Computed values

polar orthorhombic (Pca21) ZrO2 with uncompensated vacancies on 1.56% of the O sites, (111) film at -2% biaxial strain, Zr32O63 cell, single domain, axis 1 the long one and 3 along the polarization as counted from fluorite
functional: r²SCAN
remark: not checked against measurements
elastic constant C11: 405 GPa
elastic constant C22: 394 GPa
elastic constant C33: 362 GPa
elastic constant C23: 129 GPa
elastic constant C13: 126 GPa
elastic constant C12: 169 GPa

Zn and Ti co-doped wurtzite AlN (16.7% and 16.7% of cation sites, respectively), (0001) thin film under +2% biaxial strain, one quasirandom Al$_{32}$Zn$_{8}$Ti$_{8}$N$_{48}$ supercell, monodomain state
functional: LDA
remark: not checked against measurements
elastic constant C11: 313 GPa
elastic constant C12: 130 GPa
elastic constant C13: 125 GPa
elastic constant C33: 222 GPa
elastic constant C44: 100 GPa

ZrO$_{2}$ (polar orthorhombic Pca2₁) doped with Ga on 6.25% of the cation sublattice and charge-balanced by vacancies on 1.56% of O sites, (001) layer strained biaxially by -2%, random alloy modelled by a single Zr$_{30}$Ga$_{2}$O$_{63}$ SQS, no domain walls, long axis as 1 and polarization direction as 3, fluorite taken as the nonpolar reference
functional: LDA
remark: not checked against measurements
elastic constant C11: 411 GPa
elastic constant C22: 410 GPa
elastic constant C33: 430 GPa
elastic constant C23: 159 GPa
elastic constant C13: 141 GPa
elastic constant C12: 201 GPa

polar orthorhombic (Pca21) Hf0.5Zr0.5O2 with uncompensated vacancies on 1.56% of the O sites, (001) film at -2% biaxial strain, one quasi-random Hf16Zr16O63 cell, single domain, axis 1 the long one and 3 along the polarization as counted from fluorite
functional: PBEsol
remark: not checked against measurements
elastic constant C11: 439 GPa
elastic constant C22: 387 GPa
elastic constant C33: 392 GPa
elastic constant C23: 144 GPa
elastic constant C13: 141 GPa
elastic constant C12: 197 GPa

wurtzite ZnO doped with 50% Mg on the cation sites, zero stress, single Zn$_{24}$Mg$_{24}$O$_{48}$ SQS, monodomain state
functional: LDA
remark: not checked against measurements
elastic constant C11: 210 GPa
elastic constant C12: 123 GPa
elastic constant C13: 111 GPa
elastic constant C33: 188 GPa
elastic constant C44: 45 GPa

wurtzite-type GaN doped with magnesium on 2.08% of the cation sites and oxygen on 2.08% of the anion sites, zero stress, single Ga$_{47}$MgN$_{47}$O SQS, monodomain state
functional: LDA
remark: not checked against measurements
elastic constant C11: 360 GPa
elastic constant C12: 137 GPa
elastic constant C13: 101 GPa
elastic constant C33: 399 GPa
elastic constant C44: 94 GPa

ZrO$_{2}$ (polar orthorhombic Pca2₁) doped with Ba on 3.12% of the cation sublattice and charge-balanced by vacancies on 1.56% of O sites, unstressed, one Zr$_{31}$BaO$_{63}$ special quasi-random structure, single-domain, long axis labelled 1, positive 3 along the polarization relative to the fluorite parent phase
functional: PBEsol
remark: not checked against measurements
elastic constant C11: 345 GPa
elastic constant C22: 339 GPa
elastic constant C33: 341 GPa
elastic constant C23: 114 GPa
elastic constant C13: 106 GPa
elastic constant C12: 133 GPa

polar orthorhombic (Pca21) ZrO2, (001) film at -3% biaxial strain, single domain, axis 1 the long one and 3 along the polarization as counted from fluorite
functional: LDA
remark: not checked against measurements
elastic constant C11: 486 GPa
elastic constant C22: 393 GPa
elastic constant C33: 426 GPa
elastic constant C23: 165 GPa
elastic constant C13: 163 GPa
elastic constant C12: 236 GPa